At the PBE0-D3(BJ)/SMD//B3LYP-D4 level, the aqueous reaction of water with SiF3-NHSiH3 (a model cluster for silicon nitride) that breaks the Si–N bond with the help of H2PO4⁻ (associative pathway, 3 additional explicit waters, etchant concentration 1 mol/L) (remark: this method missed its lab check; ωB97M-V's Si-N barriers are far below those from measured etch rates) shows an overall free-energy barrier ΔG‡ (25 °C, largest climb from the reactants or any earlier minimum) of 43.5 kJ mol⁻¹ and a log10 of the Eyring rate constant per bond (s⁻¹) at 25 °C and 1 M etchant of 5.2.
According to PBE0-D3(BJ)/SMD//B3LYP-D4, the oxidation of the Si–Si bond in the silicon cluster model Si(OH)3-SiH2OH by HO2⁻ in aqueous solution (with 3 extra water molecules treated explicitly, 1 mol L⁻¹ etchant, oxidation via a multistep mechanism) (remark: this method missed its lab check; rough, as its top isn't a saddle) has an overall free-energy barrier ΔG‡ (25 °C, largest climb from the reactants or any earlier minimum) of 32.4 kJ mol⁻¹ and a log10 of the Eyring rate constant per bond (s⁻¹) at 25 °C and 1 M etchant of 7.1.
According to LC-ωPBE-D3(BJ)/SMD//B3LYP-D4, Si-O bond breaking by HF(aq) plus H3O⁺(aq) in SiO2 modeled as a Si(OSiH3)2(OH)-OH cluster (with 3 extra water molecules treated explicitly, 1 mol L⁻¹ preassembled etchant, via an associative pathway) (remark: this method missed its lab check) has an overall free-energy barrier ΔG‡ (25 °C, largest climb from the reactants or any earlier minimum) of 76.3 kJ mol⁻¹ and a log10 of the Eyring rate constant per bond (s⁻¹) at 25 °C and 1 M preassociated etchant of -0.6.
According to r²SCAN-D4/SMD//B3LYP-D4, HF attack on cluster-modeled low-k organosilicate (SiF3-CH3) in water with Si-C bond rupture (1 further explicit water, etchant at 1 mol/L, associative path) (remark: this method missed its lab check) has an overall free-energy barrier ΔG‡ (25 °C, largest climb from the reactants or any earlier minimum) of 127.0 kJ mol⁻¹ and a log10 of the Eyring rate constant per bond (s⁻¹) at 25 °C and 1 M etchant of -9.5.
According to LC-ωPBE-D3(BJ)/SMD//B3LYP-D4, NH3 attack on a Ti(OH)3-OTi(OH)3 cluster representing TiO2 with Ti–O bond rupture in aqueous medium (3 extra explicit H2O, [etchant] = 1 M, incoming ligand coordinates to the metal first) (remark: this method missed its lab check; the metal has fewer neighbors than in many solids, so may react far more easily than its film; the metal may hold too few waters; ωB97M-V's barriers on metals are below measured ones; forms with a further bridge, which can be much lower, were left out) has an overall free-energy barrier ΔG‡ (25 °C, largest climb from the reactants or any earlier minimum) of 59.5 kJ mol⁻¹ and a log10 of the Eyring rate constant per bond (s⁻¹) at 25 °C and 1 M etchant of 2.4.
At the ωB97M-V/C-PCM//B3LYP-D4 level, Ge–O scission in GeH3-OH by HF2⁻(aq) (associative pathway, 3 additional explicit waters, etchant concentration 1 mol/L) (remark: this method missed its lab check; rough, as its top isn't a saddle) shows an overall free-energy barrier ΔG‡ (25 °C, largest climb from the reactants or any earlier minimum) of 64.6 kJ mol⁻¹ and a log10 of the Eyring rate constant per bond (s⁻¹) at 25 °C and 1 M etchant of 1.5.
According to ωB97M-V/C-PCM//B3LYP-D4, W–O bond cleavage in WO2(OH)-OWO2OH (a cluster model of WO3) by OH⁻ in aqueous solution (explicit solvation by 6 extra waters, 1 molar etchant, hydrolytic mechanism) (remark: this method missed its lab check; the metal has fewer neighbors than in many solids, so may react far more easily than its film; the metal may hold too few waters; ωB97M-V's barriers on metals are below measured ones; forms with a further bridge, which can be much lower, were left out) has an overall free-energy barrier ΔG‡ (25 °C, largest climb from the reactants or any earlier minimum) of 14.4 kJ mol⁻¹ and a log10 of the Eyring rate constant per bond (s⁻¹) at 25 °C and 1 M etchant of 10.3.
At the r²SCAN-D4/SMD//B3LYP-D4 level, the aqueous oxidation of the Ge-Ge bond of GeH2(GeH3)-GeH3 (a cluster model of germanium) by peracetic acid (3 further explicit waters, etchant at 1 mol/L, one-step oxidation) (remark: this method missed its lab check; B3LYP-D4 and ωB97M-V disagree, so the saddle may be misplaced; ωB97M-V's barriers for Ge and SiGe are far above those from measured etch rates) shows an overall free-energy barrier ΔG‡ (25 °C, largest climb from the reactants or any earlier minimum) of 98.1 kJ mol⁻¹ and a log10 of the Eyring rate constant per bond (s⁻¹) at 25 °C and 1 M etchant of -4.4.
At the ωB97M-V/C-PCM//B3LYP-D4 level, the aqueous cleavage of the In-N bond of In(OH)2(H2O)-NHIn(OH)2(H2O) (a cluster model of InN) by acid hydrolysis with H3O⁺ (3 further explicit waters, etchant at 1 mol/L, hydrolysis) (remark: this method missed its lab check; the metal has fewer neighbors than in many solids, so may react far more easily than its film; the metal may hold too few waters; ωB97M-V's barriers on metals are below measured ones; forms with a further bridge, which can be much lower, were left out) shows an overall free-energy barrier ΔG‡ (25 °C, largest climb from the reactants or any earlier minimum) of 84.5 kJ mol⁻¹ and a log10 of the Eyring rate constant per bond (s⁻¹) at 25 °C and 1 M etchant of -2.0.
At the PBE0-D3(BJ)/SMD//B3LYP-D4 level, aqueous-phase Si–H scission of SiH3-H by the OH⁻ ion (3 additional explicit water molecules, 1 M etchant, associative pathway, not the lowest path found) (remark: this method missed its lab check) shows an overall free-energy barrier ΔG‡ (25 °C, largest climb from the reactants or any earlier minimum) of 74.0 kJ mol⁻¹.
According to ωB97M-V/C-PCM//B3LYP-D4, the aqueous oxidation of the Si-H bond of SiH-H on an edge of a ten-atom cage cut from silicon and capped with H, as on a (100) face (a cluster model of silicon) by peracetic acid (with 3 extra water molecules treated explicitly, 1 mol L⁻¹ etchant, oxidation via a multistep mechanism) (remark: this method missed its lab check) has an overall free-energy barrier ΔG‡ (25 °C, largest climb from the reactants or any earlier minimum) of 149.0 kJ mol⁻¹ and a log10 of the Eyring rate constant per bond (s⁻¹) at 25 °C and 1 M etchant of -13.3.
At the ωB97M-V/C-PCM//B3LYP-D4 level, In–O bond cleavage in In(OH)2(H2O)-OIn(OH)2(H2O) (a cluster model of In2O3) by OH⁻ in aqueous solution (explicit solvation by 3 extra waters, 1 molar etchant, hydrolytic mechanism) (remark: this method missed its lab check; the metal has fewer neighbors than in many solids, so may react far more easily than its film; the metal may hold too few waters; ωB97M-V's barriers on metals are below measured ones; forms with a further bridge, which can be much lower, were left out) shows an overall free-energy barrier ΔG‡ (25 °C, largest climb from the reactants or any earlier minimum) of 25.8 kJ mol⁻¹ and a log10 of the Eyring rate constant per bond (s⁻¹) at 25 °C and 1 M etchant of 8.3.
At the ωB97M-V/SMD//B3LYP-D4 level, the aqueous oxidation of the Si-Si bond of Si(OSiH3)3-SiH3 (a cluster model of silicon under its native oxide) by H2O2 (+3 explicit H₂O, c(etchant) = 1 mol/L, stepwise oxidation, alternative to the most favorable path found) (remark: this method missed its lab check) shows an overall free-energy barrier ΔG‡ (25 °C, largest climb from the reactants or any earlier minimum) of 123.6 kJ mol⁻¹.
At the PBE0-D3(BJ)/SMD//B3LYP-D4 level, silicon–chlorine bond cleavage by NH3 in aqueous media on a halogen-etched silicon surface modeled as a Si(SiH3)3–Cl cluster (associative pathway, 3 additional explicit waters, etchant concentration 1 mol/L) (remark: this method missed its lab check; rough, as its top isn't a saddle) shows an overall free-energy barrier ΔG‡ (25 °C, largest climb from the reactants or any earlier minimum) of 49.0 kJ mol⁻¹ and a log10 of the Eyring rate constant per bond (s⁻¹) at 25 °C and 1 M etchant of 4.2.
According to LC-ωPBE-D3(BJ)/SMD//B3LYP-D4, Si–O bond cleavage in Si(OH)2F-OSiH3 (a cluster model of SiO2) by H2F3⁻ in aqueous solution (associative pathway, 3 additional explicit waters, etchant concentration 1 mol/L) (remark: this method missed its lab check) has an overall free-energy barrier ΔG‡ (25 °C, largest climb from the reactants or any earlier minimum) of 41.1 kJ mol⁻¹ and a log10 of the Eyring rate constant per bond (s⁻¹) at 25 °C and 1 M etchant of 5.6.
According to LC-ωPBE-D3(BJ)/SMD//B3LYP-D4, H3PO4-facilitated water attack on cluster-modeled SiBN (Si(OH)3-NHBH2) with Si-N bond rupture in an aqueous medium (direct reaction in 1 M etchant without forming an adduct, 3 extra explicit solvent waters) (remark: this method missed its lab check; ωB97M-V's Si-N barriers are far below those from measured etch rates) has an overall free-energy barrier ΔG‡ (25 °C, largest climb from the reactants or any earlier minimum) of 95.7 kJ mol⁻¹ and a log10 of the Eyring rate constant per bond (s⁻¹) at 25 °C and 1 M etchant of -4.0.